{"formula": "free pair of neutral chlorine and selenium atoms", "case": "lowest-energy electronic solution found, vs. two non-interacting atoms", "xc": "scalar-relativistic CCSD(T)", "remark": "not checked against measurements", "interaction energy (1.5 Å apart) [eV]": 8.180, "interaction energy (1.6 Å apart) [eV]": 3.634, "interaction energy (1.8 Å apart) [eV]": -0.921, "interaction energy (2 Å apart) [eV]": -2.385}
{"formula": "bare Ru(0001)", "case": "reaction HfCp(NMe2)3 → Hf(C5H5)(NMe2)2* + NMe2* (HfCp(NMe2)3 = (cyclopentadienyl)tris(dimethylamido)hafnium) at a full inhibitor layer of benzaldehyde (bound by benzaldehyde → C7H5O* + ½ H2; 2.5 per nm²), less one molecule per cell,, 1.57 nm² cell, gas at 10 Pa", "xc": "transition-state theory on rev-vdW-DF2//r2SCAN+rVV10", "remark": "not checked against measurements; the product can fall back, so it assumes a further step that takes 1 s; with estimated vibrations", "log10 of the net rate per site in s⁻¹, ignoring competing reactions (150 °C)": -24.6, "log10 of the net rate per site in s⁻¹, ignoring competing reactions (250 °C)": -23.8, "log10 of the net rate per site in s⁻¹, ignoring competing reactions (350 °C)": -23.2}
{"formula": "3C-GaP", "case": "vacant P lattice site, charge state +3", "xc": "GGA-PBEsol", "remark": "a lower structure may have been missed; this charge state may not be the stable one", "distance from the vacant site to Ga (the 4 nearest Ga) [Å]": 2.88}
{"formula": "formation of C5H5* and SiCl3* from cyclo[CH(SiCl3)CHCHCHCH]* on silicon-terminated TiSi(210) (axis convention b < c < a)", "xc": "rev-vdW-DF2", "remark": "this method missed its lab check", "activation barrier from the adsorbed reactant [eV]": 0.64, "energy of the transition state relative to the gas-phase reactant [eV]": -0.38}